Calculated properties

Ba3P4 (Fdd2), (010) surface, 18.3 Å film by PBE+D4 => electron affinity (EA) 2.2 eV
scheelite-type BaWO4 (I41/a), (001) surface, 9.7 Å film by HSE06@PBE => electron affinity (EA) 1.9 eV
LaSbO4 (Pbcn), (010) surface plane, slab thickness = 19.4 Å by HSE06@PBE => electron affinity (EA) 2.1 eV
low cristobalite (SiO2), (001) surface plane, slab thickness = 8.8 Å by PBE+D3(BJ) => electron affinity (EA) 4.3 eV; vs lab value: SiO2 (amorphous): electron affinity 0.9 eV (300 K, approximate)